Calculated properties

With HSE06, we obtain for a (101) slab of tetragonal Zr4AuAs (P4/mcc, tetragonal) (thickness t = 8.4 Å) a calculated band gap of 0.00 eV.
Calculations on a (110) slab of beta-Sr2GeN2 (thickness t = 9.7 Å) with rev-vdW-DF2 yield an electron affinity of 2.31 eV.
With rev-vdW-DF2, we obtain for PbSe (C2/m) a bulk modulus of 23 GPa. Measurements on PbSe (clausthalite, Fm-3m) find a bulk modulus of 54 GPa.
Calculations on a (110) slab of orthorhombic CoNiSi (Pnma, orthorhombic) (thickness t = 4.4 Å) with vdW-DF-cx yield a net moment of 0.28 μB/atom.